First-principles data

Compound & Symmetry & Case & Method & Remark & Result \\
\hline
silicon (Si) & Fd-3m & periodically ordered alloy containing 1 Sb_Si per 16 Si lattice sites, F-43m Si15Sb cell, zero net charge, [111] tensile loading, transverse and shear stresses relaxed & RPBE & - & true tensile stress at 1% strain 1.26 GPa; true tensile stress at 2.5% strain 3.16 GPa; true tensile stress at 5% strain 6.32 GPa; true tensile stress at 7.5% strain 9.40 GPa; true tensile stress at 10% strain 11.9 GPa; true tensile stress at 12.5% strain 13.4 GPa \\
germanium (Ge) & Fd-3m & periodically ordered alloy containing 1 Pb_Ge per 16 Ge lattice sites, F-43m Ge15Pb cell, zero net charge, [111] tensile loading, transverse and shear stresses relaxed & RPBE & - & true tensile stress at 1% strain 0.87 GPa; true tensile stress at 2.5% strain 2.30 GPa; true tensile stress at 5% strain 4.50 GPa; true tensile stress at 7.5% strain 6.42 GPa; true tensile stress at 10% strain 7.81 GPa; true tensile stress at 12.5% strain 8.69 GPa \\
copper (Cu) & Fm-3m & tensile loading in the [100] direction, uniaxial stress state & RPBE & - & true tensile stress at 1% strain 0.69 GPa; true tensile stress at 2.5% strain 1.88 GPa; true tensile stress at 5% strain 4.01 GPa; true tensile stress at 7.5% strain 6.29 GPa \\
carbon (C) & Fd-3m & uniaxial strain ⊥ (110), zero transverse strain & GGA-PBEsol & past the first instability in r2SCAN & true tensile stress at 21% strain 117.5 GPa; true tensile stress at 24% strain 119.1 GPa; true tensile stress at 27% strain 117.9 GPa; true tensile stress at 30% strain 114.0 GPa \\